Calculated properties

Q: What does r2SCAN give for BiGa(BO3)2 (R-3)?
A: The volume is 10.6 Å³ per atom.

Q: What does HSE06 give for KBaSb (Pnma)?
A: The theoretical least direct gap is 1.46 eV.

Q: What does PBE give for NiRh (I41/amd)?
A: The density is 10.52 g/cm³ and the cohesive energy is 5.19 eV/atom.

Q: What does r2SCAN linear response give for Mg4Mn2As2Te3 (R-3m) (transition: Néel)?
A: The Curie-Weiss temperature by linear response is -1766 K.

Q: What does r2SCAN give for Gd2Ga3Ge (P-6m2)?
A: The formation energy is -0.73 eV per atom.

Q: What does PBEsol+DMFT at 600 K, paramagnetic give for Be2CoO3 (Cmc21) (double counting: following, kelvin: 600)?
A: The gap of the paramagnet by DMFT is 5.3 eV, the paramagnet's largest lasting local moment along one axis by DMFT is 2.9 μB and the largest instantaneous local moment along one axis by DMFT is 2.89 μB.

Q: What does r2SCAN give for CuFeO(PO4) (Pnma)?
A: The magnetic moment is 0.00 μB per atom.

When ZnAl2Se4 (chalcopyrite type, I-4) is measured, the density is 4.37 g/cm³.
Task: estimate the r2SCAN result for zinc aluminum selenide (I-42m).
Answer: density 4.30 g/cm³ and cohesive energy 3.66 eV/atom

Q: What does diffusion Monte Carlo on cohesion (with LDA's fixed nodes) give for β-zirconium nitride chloride?
A: The cohesive energy by diffusion Monte Carlo is 6.11 eV per atom.

Q: What does r2SCAN give for Y2HgO2Cl4 (P21)?
A: The formation energy is -2.53 eV per atom.

Task: estimate the the RPA on formation and cohesion (on PBEsol's orbitals) result for D019 MoIr3.
Answer: formation energy by the RPA -0.38 eV per atom

Q: What does r2SCAN give for LuCo2GeSi (P4/nmm)?
A: The theoretical band gap is 0.00 eV.

Task: estimate the r2SCAN result for Mn2CuBe6 (P-3m1) (NM calculation).
Answer: volume 8.6 Å³ per atom

Task: estimate the r2SCAN+U result for CoTiO3 (R-3).
Answer: magnetic moment 0.00 μB per atom

Task: estimate the HSE06 under pressure (with r2SCAN's cells and pressures) result for LiCu3S2 (P21).
Answer: HSE06 gap's slope with the logarithm of the volume 2.55 eV and least direct HSE06 gap's slope with the logarithm of the volume 2.55 eV

Q: What does r2SCAN give for Cs2BaGe4 (I-42m)?
A: The density is 4.11 g/cm³, the energy above competing phases is 239 meV/atom and the cohesive energy is 2.92 eV/atom.

Q: What does r2SCAN give for La2AgGaO6 (R-3)?
A: The theoretical least direct gap is 0.55 eV.

Task: estimate the HSEsol result for CaAl2Se4 (Cccm).
Answer: magnetic moment 0.00 μB per atom

Q: What does r2SCAN give for Pt6Ge (P4/mmm) (no spin)?
A: The bulk modulus is 232 GPa.

Q: What does r2SCAN give for K2OsSnH6 (P3m1)?
A: The magnetic moment is 0.00 μB per atom.

Task: estimate the HSE06 result for Li2CaTa2O7 (I4/mmm).
Answer: theoretical least direct gap 4.19 eV

Task: estimate the PBEsol+DMFT at 600 K result for LiMnTiBr6 (P-1).
Answer: magnetic ions' share of the states at the poorer edge of that gap 87 %

Task: estimate the r2SCAN result for Nb9Cu (R-3m).
Answer: volume 17.5 Å³ per atom

Q: What does PBE give for FeHf2Ta3O12 (I-4m2)?
A: The formation energy is -2.75 eV per atom.

Task: estimate the G0W0@r2SCAN result for MgTa2S4 (Pnnm) (start: r²SCAN).
Answer: least direct gap by G0W0 from r2SCAN 1.45 eV and excess of the least direct gap over the band gap by G0W0 from r2SCAN 0.49 eV

When BaSO4 (Pnma) is measured, the cohesive energy is 2929 kJ/mol (298 K, enthalpy of atomisation at 298.15 K). When BaSO4 (barite, Pnma) is measured, the density is 4.5 g/cm³ (pure).
Q: What does PBE give for barium sulfate (I41/amd)?
A: The density is 3.86 g/cm³, the energy above competing phases is 68 meV/atom and the cohesive energy is 5.07 eV/atom.

Task: estimate the r2SCAN result for Cs2Cd3Nb2S9 (P1).
Answer: electronic permittivity by r2SCAN 4.21

Q: What does r2SCANh give for Cu2In2SiS6 (Cc)?
A: The theoretical band gap is 1.54 eV.

Task: estimate the r2SCAN+rVV10 result for AgCoS2 (R-3m).
Answer: formation energy -0.41 eV per atom

Task: estimate the r2SCAN result for OsAsTe (F-43m).
Answer: formation energy -0.12 eV per atom

Q: What does r2SCAN give for Mg12Ni2Cd3 (I4/mmm)?
A: The density is 3.61 g/cm³, the energy above competing phases is 5 meV/atom, the cohesive energy is 2.03 eV/atom and the states at Fermi level is 0.33 per eV per atom.

Task: estimate the DD-r2SCANH with spin-orbit coupling result for NaBa2IO6 (Fm-3m).
Answer: theoretical band gap 6.02 eV